First-principles data

Task: estimate the r2SCAN+rVV10 result for PCl3 adsorbed on Ru(0001) precovered with 1 ML H in fcc hollows (molecular adsorption, coverage 0.99 nm⁻²).
Answer: shortest bond from adsorbate P to surface Ru 2.23 Å and largest change in P-Cl bond length on adsorption -0.015 Å

Q: What does DFT-r2SCAN give for a Zn atom (bonded to 4 O; 3.33 Å from the defect) at an O vacancy holding one H (charge -1; as H on metal; the missing O was bonded to 2 In, 1 Ga and 1 Zn; nearest metals In at 1.6 Å, In at 2.0 Å, Zn at 2.2 Å, Ga at 3.3 Å and Ga at 3.4 Å) in amorphous InGaZnO4 (remark: not checked against measurements; a learned potential made the glass; metals trap two of the electrons, and in HSE06 such forms are almost never as stable as charge +1; without the cell's charged background, about 0.2 eV higher per unit of positive charge; with the core hole its sign may differ)?
A: The initial-state Zn 1s binding-energy shift (relative to its element's mean in the defect-free film) is 0.13 eV and the initial-state Zn 1s binding-energy shift (relative to the same atom without the defect) is 0.26 eV.

Q: What does r2SCAN+rVV10 give for GaN (wurtzite), Lu content 16.7% of cation sites (unstressed, one Ga40Lu8N48 SQS, uniform polarity inversion across the flat-layer hexagonal state)?
A: The volume per cation site (at the transition state) is 23.50 Å³, the c/a ratio (at the transition state) is 1.374 and the calculated band gap (at the transition state) is 1.60 eV.

Q: What does ωB97M-V//r2SCAN+rVV10 with a CCSD(T) cluster correction give for the reaction O-AlEt2* + H2O + H2O → O-AlEt(OH)* + C2H6 + H2O (co-reactant's ligand exchange; following O-H* + AlEt3 → O-AlEt2* + C2H6; the grafted Al is bonded to one O and one OH of the surface) on α-cristobalite SiO2(101) with 4.9 single silanols per nm² (1.63 nm² cell) (remark: not checked against measurements)?
A: The co-adsorption energy of both molecules before reaction (negative if bound) is -1.40 eV, the reaction energy (from the separated reactants to the separated products) is -1.91 eV, the reaction energy (from the separated reactants to the adsorbed products, before desorption) is -3.08 eV and the desorption energy of both gaseous products is 1.17 eV.

Task: estimate the B3LYP-D4/C-PCM result for the first transition state in the aqueous cleavage of the Si-N bond of Si(NH2)F2-NH2 (a cluster model of silicon nitride) by F⁻ (3 further explicit waters, etchant at 1 mol/L, associative path; at this point: Si-O forms).
Answer: Si-N distance (bond to the leaving group) 1.680 Å, magnitude of the imaginary frequency 115 cm-1, Si-O distance (forming bond) 2.889 Å and angle between the forming bond and the bond to the leaving group 78 degrees

Q: What does PBE0-D3(BJ)//ωB97X-D3(BJ) give for gaseous NbOF (name: fluorooxoniobium) (remark: the singlet is spin-contaminated, so the true gap is probably about twice this)?
A: The electronic energy of the singlet relative to the triplet is 0.29 eV.

Task: estimate the ωB97M-V//ωB97X-D3(BJ) result for e + PCl4 → Cl + PCl3+ + 2e (dissociative ionization, gas phase) (remark: not checked against measurements).
Answer: thermochemical threshold energy at 0 K 10.69 eV

Task: estimate the PBEsol on rescaled r2SCAN geometries (VASP) result for B substituting for C at an intrinsic stacking fault (ISF) on (111) in SiC (space group F-43m) (net charge -1 e) (remark: not checked against measurements; uncertain by about 0.01 eV from the potential step across the fault).
Answer: segregation energy (on the site nearest the fault plane, negative if bound, from the side of the polar fault on which the guest's energy is lower) 0.057 eV and segregation energy (on the lowest site near the fault, negative if bound, from the side of the polar fault on which the guest's energy is lower) -0.036 eV

Q: What does r2SCAN ΔSCF on HSE06 geometries give for an Al atom (bonded to 5 O at 1.83 to 1.95 Å; 1.6 Å from the defect's centre; 0.1 Å into the amorphous ZrO2 from the interface) at an O vacancy (charge +2; 1.7 Å into the amorphous ZrO2 from the interface) in a stack of a-ZrO2/a-Al2O3 stack (remark: atoms' shifts narrowly missed their lab check; one small model of the interface; includes a wider rearrangement of the stack; the frozen core made Al's shifts 12% off in test molecules; includes this model's interface dipole)?
A: The core-level Al 2p binding-energy shift (relative to the mean line inside the amorphous Al2O3 without the defect) is 0.73 eV.

Q: What does transition-state theory on rev-vdW-DF2//r2SCAN+rVV10 give for the reaction O-H* + Mo(MeCp)(CO)2(NO) → O-Mo(CO)2(NO)* + MeCpH (Mo(MeCp)(CO)2(NO) = dicarbonyl(methylcyclopentadienyl)(nitrosyl)molybdenum) at a full inhibitor layer of bis(dimethylamino)dimethylsilane (bound by SiMe2(NMe2)2 + H* → SiC4H12N* + C2H7N; 1.8 per nm²), less one molecule per cell, on a-Al2O3 with an OH site density of 7.2 sites/nm² (A = 1.11 nm², P = 10 Pa) (remark: not checked against measurements; one patch of a glass that a learned potential made; the slab has a lower form; with estimated vibrations)?
A: The log10 of the rate constant of the reaction from the adsorbed state in s⁻¹ (250 °C) is -1.1.

Q: What does DFT-PBEsol give for rutile TiO2 with 3 Sc for Ti and 1 interstitial Sc in 12 formula units (lowest arrangement found, stress-free, space group P1) (remark: not checked against measurements; the rutile cell can't hold a distortion that may lower it)?
A: The lowest zone-center optical phonon (37-atom cell, no LO-TO splitting) is 72 cm-1 and the highest zone-center optical phonon (37-atom cell, no LO-TO splitting) is 837 cm-1.

Task: estimate the transition-state theory on rev-vdW-DF2//r2SCAN+rVV10 result for the reaction O-H* + HfCp(NMe2)3 → O-Hf(C5H5)(NMe2)2* + HNMe2 (HfCp(NMe2)3 = (cyclopentadienyl)tris(dimethylamido)hafnium) at a full inhibitor layer of methanesulfonic acid (bound by MeSO3H + OH* → CH3SO3* + H2O; 4.2 per nm²), less one molecule per cell, on a-HfO2 with an OH site density of 6.7 sites/nm² (A = 1.19 nm², P = 10 Pa) (remark: not checked against measurements; a spectator ligand has slipped on or left its metal; an unconfirmed saddle; one patch of a glass that a learned potential made; the reference layer relaxed to a lower form; with estimated vibrations).
Answer: log10 of the net rate per site in s⁻¹, ignoring competing reactions (150 °C) -19.0, log10 of the net rate per site in s⁻¹, ignoring competing reactions (250 °C) -16.8 and log10 of the net rate per site in s⁻¹, ignoring competing reactions (350 °C) -15.3